{"compound": "Pt in place of one Rh atom 3.7 Å below the Rh(100) surface", "method": "BEEF-vdW on rescaled rev-vdW-DF2 geometries", "remark": "the same calculation in rev-vdW-DF2 missed its lab check on pure metals", "Pt_Rh defect formation energy with chemical potentials from solid Pt and solid Rh [eV]": -0.04}
{"compound": "one Mo atom replacing one Al atom 5.8 Å under the Al-terminated (100) face of RuAl", "method": "BEEF-vdW on rescaled rev-vdW-DF2 geometries", "remark": "the same calculation in rev-vdW-DF2 missed its lab check on pure metals", "Mo_Al defect formation energy with chemical potentials from solid Mo and solid Al [eV]": 0.67}